Task: estimate the PBEsol result for trigonal Zr3CN2 in #164.
Answer: magnetic moment 0.0 μB per atom

Task: estimate the r2SCAN+rVV10 result for La3Th5 in Im-3m.
Answer: magnetic moment 0.0 μB per atom

Task: estimate the r2SCAN result for cubic K3VSe4 in #217.
Answer: magnetic moment 0.0 μB per atom

Q: What does r2SCAN give for Au3Pb2Bi in P3m1?
A: The magnetic moment is 0.0 μB per atom.